Computed values

- Cd2Si2AsP3 [C2]: HISS (remark: doubtful: it includes the strain energy of another functional's geometry) alloy formation enthalpy from the I-42d parent compounds CdSiP2 and CdSiAs2 3.754 meV per atom
- CdSiAsP [I212121]: vdW-DF-cx (remark: doubtful: it includes the strain energy of another functional's geometry) alloy formation enthalpy from the I-42d parent compounds CdSiP2 and CdSiAs2 6.870 meV per atom